Compound & Space group & System & Theory & Remark & Result \\
\hline
rhombohedral Rh$_3$ScSi$_7$ & #167 & As$_{Si}$ (8-fold site), 1 out of 28 & DFT-r2SCAN & - & a-axis length 7.546 Å; lattice constant c 19.64 Å; ⟨d$_{NN}$⟩ (dopant site, 8-fold coordination) 2.634 Å; change in average atomic volume 0.594 % \\
Nb4Sn3 & I4/mmm & (101) surface, 3.5 Å film & DFT-PBEsol & - & work function 3.83 eV \\
Ca2Al2O5 & Ima2 & Sb substituting for Ca, 1 in 8 & r2SCAN+D3(BJ) & - & net spin magnetic moment per cell 1 μ_B \\
cubic Ir$_2$Tm & #227 & - & DFT-PBEsol & - & mean density of states in a window of roughly ±0.4 eV centred on E$_F$ 2.926 states/eV per atom; electron spin polarization in an energy window around E$_F$ -74.42 %; highest spin moment of any atom 1.455 μ_B \\
RbClF & I4/mmm & (100) surface, 7.9 Å film & DFT-r2SCAN & - & electron affinity (EA) 3.01 eV \\
LaAuAs & - & (11-20) film, about 9 Å thick (on the ordered crystal's own axes) & DFT-HSE06 & - & calculated bandgap 0.00 eV \\
orthorhombic CdS$_2$Zn & #26 & (110) surface plane, 3.4 Å thick film & DFT-HSE06 & - & avg. NN distance r$_{NN}$ 2.309 Å; vertical distance between the film's topmost and bottommost nuclei 1.698 Å; closest atom–atom distance 2.259 Å \\
Fe7Co2 & P-3m1 & - & PET-OMat-S (machine-learned potential) & - & Hill shear modulus 89.25 GPa; Hill-averaged Young's modulus 228.2 GPa; C$_{11}$ 305.4 GPa; C$_{12}$ 113.6 GPa; C$_{13}$ 97.11 GPa; C$_{33}$ 319.9 GPa \\
monoclinic Cu$_2$Pd$_3$Sb & #10 & - & DFT-PBEsol & - & mean density of states in a window of roughly ±0.4 eV centred on E$_F$ 0.367 states/eV per atom \\
tetragonal CsF$_4$Fe & #129 & Ra$_{Cs}$ (site 2 of 2), 1 out of 4 & revPBE0 & not the ground state; doubtful: the cell's symmetry or starting geometry may have kept it from a lower structure & calculated largest gap near E$_F$ 2.796 eV; calculated E$_{gap}$ (HOMO-LUMO) 0.000 eV \\
cubic InPd$_3$ & #221 & Au$_{In}$, 1 out of 8 & BEEF-vdW & doubtful: it includes the strain energy of another functional's geometry & substitution energy 1.47 eV \\
keatite (SiO2) & P43212 & neutral O vacancy (site 3 of 3), 36-atom cell, O-rich & DFT-PBEsol & - & ΔE$_f$ 5.40 eV \\
rhombohedral O$_3$SiSn & #148 & V$_{Sn}^{0}$, 30 atoms per supercell, pure elements as reference & DFT-PBEsol & - & ΔE$_f$ 4.78 eV \\
monoclinic Ba$_2$HO$_6$Os & #8 & La$_{Ba}$, 1 out of 10 & DFT-r2SCAN & not the ground state & calculated largest gap near E$_F$ 0.986 eV; calculated E$_{gap}$ (HOMO-LUMO) 0.000 eV \\
tetragonal InLaPd$_6$ & #123 & V$_{Pd}^{0}$ (next to 4 La and 8 Pd), 32 atoms per supercell, pure elements as reference & DFT-PBEsol & - & ΔE$_f$ 1.19 eV \\
tetragonal CuLa$_3$ & #123 & - & SevenNet-l3i5 (machine-learned potential) & doubtful: it relaxed to a cell whose proportions differ from the given one's by over 8% & heat of formation -0.09 eV atom⁻¹ \\
rhombohedral C$_3$Si$_4$Sn & #160 & V$_{Si}^{0}$ (next to 1 C), calculated in a cell of 32 atoms & DFT-r2SCAN & doubtful: the result may have an error that comes from the set-up or the analysis & average outward relaxation of the first-neighbor shell around the defect -0.091 Å \\
rhombohedral Al$_3$Mg$_2$Rh & #166 & Co$_{Rh}$, 1 out of 4 & DFT-r2SCAN & - & substitution energy 1.79 eV \\
orthorhombic Ba$_2$Cu$_4$GeSb$_3$ & #21 & As$_{Sb}$ (4-fold site), 1 out of 9 & PET-OMat-S (machine-learned potential) & - & substitution energy 0.00 eV \\
tetragonal O$_4$TiW & #119 & F$_{O}$ (next to 2 Ti and 1 W), 5% F-doped & DFT-r2SCAN & - & mean density of states in a window of roughly ±0.4 eV centred on E$_F$ 0.257 states/eV per atom \\
monoclinic C$_5$OTi$_6$ & #12 & - & DFT-PBEsol & without LO-TO splitting & top zone-centre optical mode 721 1/cm \\
triclinic Ge$_6$S$_3$SeTe$_2$ & #1 & Bi$_{Te}$ (site 1 of 2), 1 out of 4 & AM05 & doubtful: it includes the strain energy of another functional's geometry & substitution energy 0.91 eV \\
hexagonal N$_3$Nb$_2$Zr & #187 & O$_{N}$ (site 1 of 3), 1 out of 24 & DFT-r2SCAN & - & substitution energy -1.31 eV \\
monoclinic Ag$_2$HgS$_3$SnTe & #8 & (010) surface plane, 16.3 Å thick film & DFT-r2SCAN & - & surface energy σ 0.27 J/m^2 \\